Simulation summary

Task: estimate the r²SCAN+rVV10 result for Sn3As (Pmm2).
Answer: closest Sn–As contact distance 2.72 Å and NN Sn–Sn separation 2.96 Å

Q: What does r²SCAN+rVV10 give for Np3UK4S8 (R-3m)?
A: The local magnetic moment on U is 2.55 Bohr magnetons and the local magnetic moment on Np is 3.68 Bohr magnetons.

Q: What does DFT-r2SCAN give for Cu2Pd9Zr (P4/mmm)?
A: The principal EFG component V_zz at the Zr site is -1.31 ×10²¹ V/m², the zirconium electric field gradient (EFG) asymmetry parameter is 0.00, the Zr quadrupolar coupling magnitude is 5.56 MHz, the highest Zr NQR frequency is 1.67 MHz and the principal EFG component V_zz at the Cu site is 0.01 ×10²¹ V/m².

Q: What does DFT-HSE06 give for GeNbTe4 (Cmc21)?
A: The theoretical band gap is 0.0 eV.

Task: estimate the DFT-r2SCAN result for KCaC2O6 (C2/c).
Answer: number of electrons in occupied 3p states per K atom 6.0, centre of gravity of the occupied K 3p states with respect to the Fermi energy -11.36 eV, number of electrons in occupied 2p states per C atom 1.3, centre of gravity of the occupied C 2p states with respect to the Fermi energy -5.93 eV, number of electrons in occupied 2p states per O atom 4.8 and centre of gravity of the occupied O 2p states with respect to the Fermi energy -3.18 eV

Task: estimate the DFT-r2SCAN result for Ni2La3Si3 (Cmcm).
Answer: bare Drude plasma energy 2.00 eV, lowest principal unscreened plasma frequency 1.61 eV, first (lowest) plasmon energy 13.84 eV, solar-weighted absorptance of an optically thick sample 50 %, visible light transmission (VLT) through a 10 nm film 30 % and hyperbolic window width 0.00 eV

Q: What does r²SCAN+rVV10 shifted to the HSE06 gap give for C13H13N3O (Pc)?
A: The refractive index at 589 nm for light polarized along b is 1.70, the index of refraction at 589 nm almost perpendicular to the ab-plane is 1.90 and the real part of the refractive index at 589 nm with the electric field 9° off the a axis is 2.01.

Task: estimate the DFT-r2SCAN result for Sr2GaAl (P21/m).
Answer: formation energy per atom -0.4 eV per atom

Task: estimate the DFT-HSE06 result for AuSbS (P213).
Answer: theoretical band gap 0.0 eV

Task: estimate the r²SCAN+rVV10 result for BiTmRb2S4 (P2/m).
Answer: average volume of rubidium atoms by Bader partitioning 27.2 Å^3, average volume of thulium atoms by Bader partitioning 14.8 Å^3, average volume of bismuth atoms by Bader partitioning 21.9 Å^3 and average volume of sulfur atoms by Bader partitioning 31.7 Å^3

Q: What does r²SCAN+rVV10 give for ZnIn2S4 (R3m)?
A: The elastic shear modulus is 20.6 GPa, the elastic modulus is 54.7 GPa, the Poisson's ratio (μ) is 0.33, the crystal density is 4.42 g cm⁻³, the bulk modulus B is 49.5 GPa and the elastic anisotropy (universal index) is 1.4.
As measured, ZnIn2S4 ((III)a layered polytype, R3m) has a density of 4.38 g/cm³.

Task: estimate the r²SCAN+rVV10 result for SnMnCu2TeSe3 (Cm).
Answer: electron effective mass m_e* at 5° from c 0.091 m0, electron effective mass along b 0.13 m0 and electron eff. mass (5° off the (100) normal) 0.14 m0

Q: What does DFT-r2SCAN give for AlZn2BaSi (Imm2) (remark: metallic, and in good metals electrons carry most of the heat)?
A: The bulk modulus divided by modulus of rigidity is 1.37, the compressional wave velocity is 4.82 km s⁻¹, the shear sound velocity is 2.93 km s⁻¹, the mean sound velocity v_m is 3.24 km s⁻¹, the Θ_D is 348 K and the amorphous limit of the lattice thermal conductivity is 0.77 W/(m K).

Q: What does DFT-r2SCAN give for Pu4Cl5F4 (I4/m)?
A: The closest Pu–F contact distance is 2.44 Å and the closest Pu–Cl contact distance is 2.95 Å.

Task: estimate the DFT-r2SCAN result for RhCe2N3 (Immm).
Answer: real part of the dielectric function at 633 nm -0.52 and imaginary permittivity ε″ at 633 nm 16

Q: What does DFT-r2SCAN give for ZnCo4Y (F-43m)?
A: The mean net atomic charge of Y from Bader analysis is 1.55 e, the mean net atomic charge of Co from Bader analysis is -0.40 e and the mean net atomic charge of Zn from Bader analysis is 0.03 e.